VCr2B6 (P6/mmm) by DFT-r2SCAN → maximum sphere-projected spin moment 1.97 μB
ZnMn5S8 (F-43m) by DFT-r2SCAN → magnetization M 0.79 Bohr magnetons per atom
KCaUCl6 (P-31c) by r2SCAN+U → magnitude of m_s(U) with SOC 2.61 μB, total spin moment (SOC included) 2.90 μB per formula unit
BaRuVO6 (P312) by DFT-r2SCAN → EFG V_zz (Ba) -9.79 ×10²¹ V/m², quadrupole asymmetry parameter for barium 0.02, Ba NQCC (absolute value) 55.9 MHz, highest pure quadrupole resonance frequency of barium 27.9 MHz, EFG V_zz (Ru) 1.44 ×10²¹ V/m², quadrupole asymmetry parameter for ruthenium 0.05
Y4ScIn5 (P4/mmm) by DFT-r2SCAN → first-neighbor distance r(Sc–In) 3.08 angstrom, first-neighbor distance r(Y–In) 3.25 angstrom
BaZnCr2O8 (R-3) by DFT-r2SCAN → K_0 56 GPa
Mg5Ga4Ge (P4/mmm) by DFT-r2SCAN (remark: metallic, and in good metals electrons carry most of the heat) → B/G 2.29, compressional wave velocity 4.54 km s⁻¹, shear-wave speed c_s 2.39 km s⁻¹, average acoustic velocity 2.67 km s⁻¹, Debye temperature θ_D 300 K, minimum lattice thermal conductivity κ_min 0.74 W/(m K)
Y4Mg3Mn2 (P2/m) by DFT-r2SCAN → ρλ product along the least favorable axis 53.5 ×10⁻¹⁶ Ω m²